DFT results

crystal  case  method  remark  result
Mo(110), with half a layer of O in threefold hollows (2×1)  one impact of a neutral 25 eV Kr atom, incident along the normal, on a line that passes 0.97 Å from Mo 0.1 Å below the top and 1.70 Å from Mo at the top, slab at 0 K  PBEsol molecular dynamics  not checked against measurements; one trajectory, not a mean  number of the slab's bonds left broken 0.00
amorphous SiO2 with 1.4 free OH groups per nm²  one impact of a neutral 25 eV Ne atom, incident along the normal, aimed at a point 0.1 Å from the highest Si atom, on a line that passes 1.28 Å from O at the top and 1.96 Å from H 0.1 Å above the top, slab at 0 K  r2SCAN molecular dynamics  not checked against measurements; one trajectory, not a mean; a learned potential made the glass  number of the slab's bonds left broken 0.00
clean (0001) surface of ruthenium  one impact of a neutral 50 eV Ar atom, incident along the normal, on a line that passes 1.49 Å from Ru at the top and 1.54 Å from Ru at the top, slab at 0 K  r2SCAN molecular dynamics  not checked against measurements; one trajectory, not a mean  number of the slab's bonds left broken 0.00
monolayer of WS2  one impact of a neutral 50 eV Ar atom, incident along the normal, aimed at a point 0.1 Å from the highest atom, which is S, on a line that passes 0.10 Å from S at the top and 1.73 Å from W 1.6 Å below the top, slab at 0 K  PBEsol molecular dynamics  not checked against measurements; one trajectory, not a mean  number of the slab's bonds left broken (between the atoms that remain, after relaxing) 0.00; number of new bonds in the slab (between the atoms that remain, after relaxing) 0.00
aminated monoclinic HfO2(001), with 3.8 bridging NH2 and 3.8 bridging OH per nm², after adding 3.8 HF per nm²  one impact of a neutral 50 eV Ar atom, incident along the normal, on a line that passes 0.12 Å from F 0.3 Å above the top and 1.94 Å from Hf 0.8 Å below the top, slab at 0 K  r2SCAN molecular dynamics  not checked against measurements; one trajectory, not a mean  number of the slab's bonds left broken (between the atoms that remain, after relaxing) 3; number of new bonds in the slab (between the atoms that remain, after relaxing) 4
bare amorphous InGaZnO4  one impact of a neutral 25 eV H atom, incident along the normal, on a line that passes 0.86 Å from O 2.0 Å below the top and 1.02 Å from Zn 2.0 Å below the top, slab at 0 K  r2SCAN molecular dynamics  not checked against measurements; the slab is thin for this impact; one trajectory, not a mean; a learned potential made the glass  number of the slab's bonds left broken 0.00
clean (110) surface of tungsten  one impact of a neutral 75 eV Ar atom, incident along the normal, on a line that passes 0.87 Å from W at the top and 0.84 Å from W 2.1 Å below the top, slab at 0 K  r2SCAN molecular dynamics  not checked against measurements; a longer run might end differently; one trajectory, not a mean  number of the slab's bonds left broken (between the atoms that remain, after relaxing) 11; number of new bonds in the slab (between the atoms that remain, after relaxing) 6
initially bare Si(100), with buckled dimers (p(2×2)), after adding 10.2 Cl per nm²  one impact of a neutral 25 eV Kr atom, incident along the normal, on a line that passes 1.55 Å from Cl 0.7 Å below the top and 1.81 Å from Cl 1.9 Å below the top, slab at 0 K  r2SCAN molecular dynamics  not checked against measurements; one trajectory, not a mean  number of the slab's bonds left broken (between the atoms that remain, after relaxing) 5; number of new bonds in the slab (between the atoms that remain, after relaxing) 5